The (001) surface of Mg5In6Al (space group Immm) (20.4 Å film) was studied in BEEF-vdW, where its work function φ equals 4.05 eV.
Within MS2, a neutral Al interstitial in Ga3Al3PAs5 (space group P1) (24-atom cell) is found to have a calculated maximum bandgap in the neighbourhood of the Fermi energy of 0.619 eV and a calculated HOMO-LUMO energy gap ΔE_HL of 0.000 eV.
AgCu₆ (space group Immm, #71) was studied in HSE06 (remark: doubtful: it includes the strain energy of another functional's geometry), where its formation energy equals 0.05 eV per atom.
Within HSE06, As₂CaMg₄P₂Sr (space group Cmmm, #65) is found to have a mass per unit volume of 3.171 g cm⁻³, an average nearest-neighbor distance of 2.751 Å, a lattice parameter a of 5.861 Å, a lattice constant b of 13.21 Å, a unit-cell parameter c of 5.908 Å and an average distance between Sr and its 8 nearest neighbours of 3.413 Å.
Within PBEsol+D3(BJ), the (100) surface of Au₂CaSi₂ (space group I4/mmm, #139) (film 6.5 angstroms in thickness) is found to have a calculated VBM–CBM gap of 0.00 eV.
FO₂STl (space group P2₁/m, #11) was studied in r2SCAN, where its harmonic average of the effective mass of holes over crystal directions equals 1.801 mₑ.
Within HSE12s, the (001) surface of ScCr2Te4 (space group C2/m) (12.2 Å film) is found to have a magnetization M of 1.00 μ_B/atom.
Within r2SCAN+SOC, C54 TiSi2 (space group Fddd) is found to have an electronic density of states near the Fermi level (within about 0.4 eV) of 0.336 states/eV per atom.
Within PET-OMat-S (machine-learned potential), a substitutional gadolinium impurity at the lanthanum site (Gd_{La}) in Cu₂La₂O₅ (space group Pbam, #55) (1 of 8 replaced) is found to have a substitution energy of 0.24 eV.
Within r2SCAN+SOC, the (110) surface of Pt5Ge (space group C2/m) (13.4 Å film) (remark: doubtful: it includes the strain energy of another functional's geometry) is found to have a surface energy of 1.53 J m-2.
Mg3ZnO4 (space group Cm) was studied in r2SCAN+D3(BJ), where its formation energy equals -2.59 eV per atom.
Within r2SCAN, a substitutional zinc impurity at the tantalum site (Zn_{Ta}) in double perovskite AlO₆Sr₂Ta (1 of 4 replaced) (remark: doubtful: it includes the strain energy of another functional's geometry) is found to have a substitution energy of 11.84 eV.
Within r2SCAN+SOC, Cu substituting for Au in HfAuN (space group R-3m) (1 in 8) is found to have a substitution energy of 1.09 eV.
GaIn₃O₁₆V₄ (space group C2, #5) was studied in PBEsol, where its conduction-band effective mass equals 2.24 mₑ.
Within PBEsol, Ag₃Au₄CdIn (space group Cm, #8) is found to have a cell volume per atom of 17.5 Å3/atom.
Within r2SCAN, B₆ScV₂ (space group P6/mmm, #191) is found to have a calculated VBM–CBM gap of 0.00 eV.
Within r2SCAN, the (001) surface of Sc₂Y₃ (space group C2/c, #15) (film 12.4 angstroms in thickness) is found to have a surface energy of 1.26 J m-2.
A substitutional tungsten impurity at the tantalum site (W_{Ta}) in HfSi₆TaZr (space group P2, #3) (1 of 4 replaced) was studied in r2SCAN, where its substitution energy equals 0.63 eV.
Within PBEsol, As₂Ga₃InN₂ (space group P3m1, #156) is found to have a calculated VBM–CBM gap of 0.00 eV.
Within HSE12s, a neutral O interstitial in Ag2RhBr6 (space group P-31m) (27-atom cell) is found to have an electronic density of states near the Fermi level (within about 0.4 eV) of 0.626 states/eV per atom.
A neutral aluminum vacancy (V_{Al}) in AlRu₄Ti₅ (space group P4/mmm, #123) (40-atom cell, chemical potentials of the pure elements) was studied in SevenNet-l3i5 (machine-learned potential), where its defect formation enthalpy ΔH_f equals 1.84 eV.
Within PBEsol, In₅NiRh₄ (space group P4/mmm, #123) is found to have an electronic density of states near the Fermi level (within about 0.2 eV) of 0.441 states/eV per atom, a Hill-averaged shear modulus G_H of 55.65 GPa, an E_VRH of 150.2 GPa, a c11 of 225.1 GPa, a c12 of 122.2 GPa and a c13 of 153.2 GPa.
Cd3SnTe4 (space group Pm-3m) was studied in PBEsol, where its cell volume per atom equals 27.8 Å3/atom.
C₂Hf₄Si (space group Cmcm, #63) was studied in PBEsol, where its K_0 equals 186 GPa.